Computed values

Q: What does ωB97M-V//ωB97X-D3(BJ) give for the gas-phase proton-transfer reaction W(CH$_3$)$_6$ + HBr → W(CH$_3$)$_5$Br + CH$_4$ (remark: this method missed its lab check on transition metals' reaction enthalpies)?
A: The Δ$_r$H(298 K) is -151.6 kJ mol⁻¹, the Δ$_r$G(100 °C, 1 bar) is -149.6 kJ mol⁻¹, the Δ$_r$G(200 °C, 1 bar) is -148.6 kJ mol⁻¹, the Δ$_r$G(300 °C, 1 bar) is -147.2 kJ mol⁻¹ and the Δ$_r$G(400 °C, 1 bar) is -145.6 kJ mol⁻¹.